Simulation summary

With ωB97M-V/C-PCM//B3LYP-D4, we obtain for the aqueous cleavage of the Si-O bond of SiF3-OSO2OH (a cluster model of SiO2 in sulfuric acid) by HF2⁻ (associative attack at 1 molar etchant, with 3 more water molecules included explicitly) (remark: this method missed its lab check; no saddle was found, so a constrained structure stands in for it) a Gibbs free energy of the first transition state (Si-F bond formation) relative to the separated reactants at 25 °C of -48.2 kJ/mol.
Calculations on a Ga atom (bonded to 6 O; 3.73 Å from the defect) at an O vacancy holding one H (charge +1; as H on metal; the missing O was bonded to 1 In, 1 Ga and 1 Zn; nearest metals Ga at 1.7 Å, Zn at 2.1 Å, In at 2.3 Å, Zn at 2.8 Å and Zn at 3.0 Å) in glassy InGaZnO₄ with r²SCAN (remark: such values missed their lab check; a learned potential made the glass) yield a ⁷¹Ga quadrupole coupling C_Q (eQV_zz/h) of 9.3 MHz and an electric field gradient asymmetry parameter of 0.07.
Calculations on boron incorporated on the nitrogen sublattice (B_N) in rock-salt TiN (space group Fm3̄m) with r²SCAN (remark: not checked against measurements) yield an Ω_rel of 3.2 Å^3, a strain derivative of the formation energy under tensile biaxial strain in the (001) plane of -92 meV/% and a slope of defect formation energy vs. axial tensile strain, uniaxial stress in the [100] direction of -38 meV/%.
Calculations on a neutral Sn atom on Si's site in H-passivated Si(110) (lateral cell size 1.25 nm²) with r2SCAN+rVV10 (remark: its k-points omit Γ, so the gap may be too wide) yield a highest occupied level of the slab (with Sn in the sixth atomic layer, relative to vacuum) of -4.99 eV and a lowest unoccupied level of the slab (with Sn in the sixth atomic layer, relative to vacuum) of -3.51 eV.
Calculations on an O atom (neighbours Zn at 2.03 Å (which has 4 O), Zn at 2.09 Å (4 O), In at 2.20 Å (4 O), In at 2.20 Å (6 O); 4.89 Å from the defect) at an O vacancy holding one H (charge 0; as H on metal; the missing O was bonded to 2 In and 1 Zn; nearest metals Zn at 1.8 Å, In at 2.1 Å, In at 2.3 Å, In at 3.4 Å and Zn at 3.4 Å) in amorphous In-Ga-Zn oxide (In:Ga:Zn = 2:1:3) with LAK on r2SCAN geometries (remark: not checked against measurements; a learned potential made the glass; it may ionize in a larger cell; this form is never the stable one in HSE06) yield an isotropic ¹⁷O hyperfine constant a_iso of -57.8 MHz, a principal ¹⁷O HFCC (smallest in magnitude) of -47.6 MHz, a ¹⁷O HFC tensor principal value of intermediate magnitude of -48.2 MHz and a largest-magnitude principal value of the ¹⁷O hyperfine tensor of -77.6 MHz.
Calculations on interstitial H near the interface of amorphous Al2O3 on amorphous InGaZnO4 (0.8 Å into the amorphous InGaZnO4 from interface 1, bonded to 1 O at charge +1, bonded to 1 Ga + 1 Zn at charge -1) with HSE (remark: one site in one model; one charge is only metastable; this method missed its lab check; includes rebonding) yield a 1D configuration coordinate offset ΔQ, charge states +1/-1 of 17.1 amu^½ Å.
Calculations on the gas-phase reaction CH2CCHC(CH2)OH → CH2C(OH)CHCCH + H with r2SCAN-D4//PBE0-D3(BJ) (remark: not checked against measurements) yield a molar reaction enthalpy at 298 K of 331.9 kJ/mol.
With B2GP-PLYP-D3(BJ)//ωB97X-D3(BJ), we obtain for the gas-phase dissociative electron attachment e⁻ + MoOCl(OEt) → MoCl(OEt) + O⁻ (remark: not checked against measurements) a thermochemical onset at 0 K of 5.58 eV.
With r2SCAN+rVV10, we obtain for a 3-atom Ta cluster on bare α-Al2O3(0001) (lowest heaped or upright form) a minimum intra-cluster Ta-Ta bond length of 2.41 Å, a shortest distance to a surface O atom of 2.14 Å, an overall charge state of the cluster from Bader charge analysis of 0.89 e, a Σm_Hirshfeld over the cluster atoms (spin only) of 3.0 μ_B and a binding energy of the cluster to the surface, relative to the free cluster in the same frozen geometry (positive if bound) of 7.68 eV.
With RPBE//r2SCAN+rVV10, we obtain for the etch step (*Si)SiBr3 → *SiBr + SiBr2(g) (SiBr2 leaving) on (111) surface of silicon with one H atop every top-layer Si atom (A = 1.15 nm² per surface cell) (remark: not checked against measurements) a ΔE to the adsorbed final state, prior to desorption of 0.93 eV.
Calculations on an inhibitor layer of aniline (bound by aniline → C6H6N* + ½ H2) on bare Co(0001) (1.47 nm² cell, 0.7 molecules per nm²) with r2SCAN+rVV10 yield an electron work function of 4.20 eV.
With r2SCAN-D4//ωB97X-D3(BJ), we obtain for the gas-phase dissociative ionization e⁻ + SnF4(thf) → SnF4⁺ + THF + 2 e⁻ (thf: tetrahydrofuran) (remark: not checked against measurements) a thermochemical onset at 0 K of 14.72 eV.
Calculations on (Sr, F) co-doped rutile TiO₂ with 1 Sr replacing Ti and 2 F replacing O in 16 formula units (most stable ordering identified (P1), optimized at zero stress, undistorted rutile axes labeled so that a ≤ b) with r2SCAN+rVV10 (remark: not checked against measurements; the rutile cell can't hold a distortion that may lower it; undoped rutile TiO2 comes out much too soft; includes local shifts around the defects) yield an avg. Ti polar shift ∥ a of 0.013 Å, a mean polar displacement Δ_Ti along b of 0.029 Å, a c component of the average Ti polar displacement of 0.007 Å and a polarization estimated from nominal ionic charges of 6.4 μC cm⁻².
Calculations on the reaction Ti(C6H6)* → Ti* + C6H6* on Al-terminated γ-TiAl(110) with RPBE//rev-vdW-DF2 (remark: may include the slab's own magnetism) yield an Ea from the adsorbed reactant of 2.05 eV.
With RPBE//rev-vdW-DF2, we obtain for SiH3 adsorbed on Si-terminated ZrSi2(021) (axes c < a < b) (remark: the same calculation in rev-vdW-DF2 missed its lab check) a formation energy relative to SiH₄(g) and H₂(g) of -0.65 eV.
Calculations on the oxygen-oxygen pair (Oᵢ–Oᵢ) in bixbyite In₂O₃ (most stable geometry for each charge state) with DD-r2SCAN (remark: not checked against measurements) yield a (+/0) charge transition level above the VBM of 1.52 eV, a pressure coefficient of the energy separation from the VBM up to the (+1/0) level of -9 meV/GPa and a pressure coefficient of the depth of the (+1/0) charge transition level below the conduction band edge of 44 meV/GPa.